DFT results

Crystal, Symmetry, Functional, Result, experiment
C11H21NO7, "P21, No. 4", r²SCAN+rVV10 shifted to the HSE06 gap, n(0) 1.57; optical permittivity ε_opt 2.46; real part of the complex refractive index at 589 nm 1.58; long-wavelength birefringence 0.067; Δn(589 nm) 0.072; Vd 65, -
IrCa2K3O6, "C2/m, No. 12", r²SCAN shifted to the HSE06 gap, n(0) 2.10; optical permittivity ε_opt 4.40; real part of the complex refractive index at 589 nm 1.64; long-wavelength birefringence 0.267; Δn(589 nm) 1.127; photon energy at which the direct absorption coefficient reaches 1 μm⁻¹ 1.75 eV, -
TaTe2Br6, "P-1, No. 2", r²SCAN+rVV10 shifted to the HSE06 gap, n(0) 2.71; optical permittivity ε_opt 7.34; real part of the complex refractive index at 589 nm 2.69; long-wavelength birefringence 0.608; Δn(589 nm) 0.530; photon energy at which the direct absorption coefficient reaches 1 μm⁻¹ 1.36 eV, -
Ga2K2As2O, "C2/m, No. 12", r²SCAN shifted to the HSE06 gap, n(0) 2.57; optical permittivity ε_opt 6.60; real part of the complex refractive index at 589 nm 2.97; long-wavelength birefringence 0.526; Δn(589 nm) 0.885; photon energy at which the direct absorption coefficient reaches 1 μm⁻¹ 2.11 eV, -
PbSbS2Cl, "P21/m, No. 11", r²SCAN+rVV10 shifted to the HSE06 gap, n(0) 2.89; optical permittivity ε_opt 8.37; real part of the complex refractive index at 589 nm 3.62; long-wavelength birefringence 0.911; Δn(589 nm) 2.033; photon energy at which the direct absorption coefficient reaches 1 μm⁻¹ 2.17 eV, -
TaMn2Li3S6, "C2/m, No. 12", r²SCAN shifted to the HSE06 gap, n(0) 2.86; optical permittivity ε_opt 8.17; real part of the complex refractive index at 589 nm 3.34; long-wavelength birefringence 0.390; Δn(589 nm) 0.637; photon energy at which the direct absorption coefficient reaches 1 μm⁻¹ 1.54 eV, -
tin ditelluride, "Ibam, No. 72", r²SCAN+rVV10 shifted to the HSE06 gap, n(0) 3.03; optical permittivity ε_opt 9.15; real part of the complex refractive index at 589 nm 3.65; long-wavelength birefringence 0.363; Δn(589 nm) 0.311; photon energy at which the direct absorption coefficient reaches 1 μm⁻¹ 1.50 eV, -
ScBiF6, "R-3, No. 148", r²SCAN shifted to the HSE06 gap, n(0) 1.55; optical permittivity ε_opt 2.40; real part of the complex refractive index at 589 nm 1.57; long-wavelength birefringence 0.005; Δn(589 nm) 0.006; Vd 46, -
Ga5Bi3O12, "Ia-3d, No. 230", r²SCAN shifted to the HSE06 gap + spin-orbit coupling, n(0) 2.23; optical permittivity ε_opt 4.99; real part of the complex refractive index at 589 nm 2.32; Vd 19; photon energy at which the direct absorption coefficient reaches 1 μm⁻¹ 3.97 eV; calculated absorption onset energy minus bandgap 0.15 eV, -
In5AuS8, "F-43m, No. 216", r²SCAN shifted to the HSE06 gap, n(0) 2.76; optical permittivity ε_opt 7.61; real part of the complex refractive index at 589 nm 3.11; photon energy at which the direct absorption coefficient reaches 1 μm⁻¹ 0.76 eV; calculated absorption onset energy minus bandgap 0.15 eV; photon energy at which the direct absorption coefficient reaches 10 μm⁻¹ 2.47 eV, -
Li2AcUF8, I-4, r²SCAN+U shifted to the HSE06 gap, n(0) 1.56; optical permittivity ε_opt 2.42; real part of the complex refractive index at 589 nm 1.57; long-wavelength birefringence 0.030; Δn(589 nm) 0.038; Vd 39, -
CrMgKBr6, "P-31c, No. 163", r²SCAN+U+rVV10 shifted to the HSE06 gap, n(0) 1.86; optical permittivity ε_opt 3.45; real part of the complex refractive index at 589 nm 1.93; long-wavelength birefringence 0.035; Δn(589 nm) 0.048; Vd 15, -
NpYRb2Te4, "P2/m, No. 10", r²SCAN+rVV10 shifted to the HSE06 gap, n(0) 2.46; optical permittivity ε_opt 6.03; real part of the complex refractive index at 589 nm 2.84; long-wavelength birefringence 0.212; Δn(589 nm) 0.509; photon energy at which the direct absorption coefficient reaches 1 μm⁻¹ 1.94 eV, -
CdZnO2, R3m, r²SCAN shifted to the HSE06 gap, n(0) 2.21; optical permittivity ε_opt 4.87; real part of the complex refractive index at 589 nm 2.23; long-wavelength birefringence 0.053; Δn(589 nm) 0.162; photon energy at which the direct absorption coefficient reaches 1 μm⁻¹ 1.41 eV, -
Ga2Cu3CaSb2O12, "Pn-3, No. 201", r²SCAN shifted to the HSE06 gap, n(0) 2.04; optical permittivity ε_opt 4.14; real part of the complex refractive index at 589 nm 2.09; Vd 27; photon energy at which the direct absorption coefficient reaches 1 μm⁻¹ 3.73 eV; calculated absorption onset energy minus bandgap 0.15 eV, -
V2CrCl6, "P-1, No. 2", r²SCAN+U+rVV10 shifted to the HSE06 gap, n(0) 1.84; optical permittivity ε_opt 3.39; real part of the complex refractive index at 589 nm 1.88; long-wavelength birefringence 0.089; Δn(589 nm) 0.102; Vd 33, -
Na5IO4Cl2, "Amm2, No. 38", r²SCAN shifted to the HSE06 gap, n(0) 1.61; optical permittivity ε_opt 2.59; real part of the complex refractive index at 589 nm 1.64; long-wavelength birefringence 0.126; Δn(589 nm) 0.141; Vd 32, -
Ba2Cu2CmNbO8, P4/mmm, r²SCAN shifted to the HSE06 gap, n(0) 2.40; optical permittivity ε_opt 5.77; real part of the complex refractive index at 589 nm 2.78; long-wavelength birefringence 0.339; Δn(589 nm) 0.693; photon energy at which the direct absorption coefficient reaches 1 μm⁻¹ 2.02 eV, -
PdCs4P2Se8, "P21/c, No. 14", r²SCAN+rVV10 shifted to the HSE06 gap, n(0) 2.20; optical permittivity ε_opt 4.83; real part of the complex refractive index at 589 nm 2.36; long-wavelength birefringence 0.196; Δn(589 nm) 0.262; photon energy at which the direct absorption coefficient reaches 1 μm⁻¹ 2.47 eV, -
C15H13IN2OS, "P-1, No. 2", r²SCAN+rVV10 shifted to the HSE06 gap, n(0) 1.89; optical permittivity ε_opt 3.58; real part of the complex refractive index at 589 nm 1.97; long-wavelength birefringence 0.447; Δn(589 nm) 0.520; Vd 14, -
SnCa4S5, "I4/mmm, No. 139", r²SCAN shifted to the HSE06 gap, n(0) 2.87; optical permittivity ε_opt 8.22; real part of the complex refractive index at 589 nm 2.91; long-wavelength birefringence 0.632; Δn(589 nm) 0.461; photon energy at which the direct absorption coefficient reaches 1 μm⁻¹ 0.76 eV, -
C12H14N2O6S, "C2/c, No. 15", r²SCAN+rVV10 shifted to the HSE06 gap, n(0) 1.69; optical permittivity ε_opt 2.86; real part of the complex refractive index at 589 nm 1.72; long-wavelength birefringence 0.262; Δn(589 nm) 0.292; Vd 30, -
WTlNaCl6, "P-31c, No. 163", r²SCAN+U+rVV10 shifted to the HSE06 gap, n(0) 1.94; optical permittivity ε_opt 3.75; real part of the complex refractive index at 589 nm 2.03; long-wavelength birefringence 0.001; Δn(589 nm) 0.053; photon energy at which the direct absorption coefficient reaches 1 μm⁻¹ 1.54 eV, -
VK2SeS2, "P-1, No. 2", r²SCAN+rVV10 shifted to the HSE06 gap, n(0) 2.18; optical permittivity ε_opt 4.75; real part of the complex refractive index at 589 nm 2.46; long-wavelength birefringence 0.333; Δn(589 nm) 0.658; photon energy at which the direct absorption coefficient reaches 1 μm⁻¹ 2.13 eV, -
Bi2Ca4O, "I4/mmm, No. 139", r²SCAN+rVV10 shifted to the HSE06 gap, n(0) 2.91; optical permittivity ε_opt 8.48; real part of the complex refractive index at 589 nm 3.57; long-wavelength birefringence 0.111; Δn(589 nm) 0.266; photon energy at which the direct absorption coefficient reaches 1 μm⁻¹ 1.74 eV, -
IrTiCrO6, "P42nm, No. 102", r²SCAN+U shifted to the HSE06 gap, n(0) 3.49; optical permittivity ε_opt 12.2; real part of the complex refractive index at 589 nm 2.52; long-wavelength birefringence 0.014; Δn(589 nm) 0.299; photon energy at which the direct absorption coefficient reaches 1 μm⁻¹ 0.97 eV, -
AlMgLiH6, "P42nm, No. 102", r²SCAN shifted to the HSE06 gap, n(0) 1.89; optical permittivity ε_opt 3.56; real part of the complex refractive index at 589 nm 1.94; long-wavelength birefringence 0.011; Δn(589 nm) 0.011; Vd 26, -
Zn2TiO4, C2/m, r²SCAN shifted to the HSE06 gap, n(0) 2.12; optical permittivity ε_opt 4.48; real part of the complex refractive index at 589 nm 2.19; long-wavelength birefringence 0.079; Δn(589 nm) 0.093; Vd 22, Zn2TiO4 (Fd-3m): refractive index = 2.17 (at 589 nm)
AgCsCl2, "P4/nmm, No. 129", r²SCAN+rVV10 shifted to the HSE06 gap, n(0) 1.76; optical permittivity ε_opt 3.11; real part of the complex refractive index at 589 nm 1.79; long-wavelength birefringence 0.004; Δn(589 nm) 0.002; Vd 35, -
elpasolite-type K2LiFeF6, Fm-3m, r²SCAN+U shifted to the HSE06 gap, n(0) 1.49; optical permittivity ε_opt 2.22; real part of the complex refractive index at 589 nm 1.50; Vd 59; photon energy at which the direct absorption coefficient reaches 1 μm⁻¹ 5.39 eV; calculated absorption onset energy minus bandgap 0.27 eV, -
RbAg3Cd4F12, Im-3, r²SCAN shifted to the HSE06 gap, n(0) 1.60; optical permittivity ε_opt 2.56; real part of the complex refractive index at 589 nm 1.62; Vd 44; photon energy at which the direct absorption coefficient reaches 1 μm⁻¹ 4.05 eV; calculated absorption onset energy minus bandgap 1.01 eV, -
TcMgCl6, "C2/m, No. 12", r²SCAN+rVV10 shifted to the HSE06 gap, n(0) 2.04; optical permittivity ε_opt 4.16; real part of the complex refractive index at 589 nm 2.15; long-wavelength birefringence 0.126; Δn(589 nm) 0.187; photon energy at which the direct absorption coefficient reaches 1 μm⁻¹ 3.00 eV, -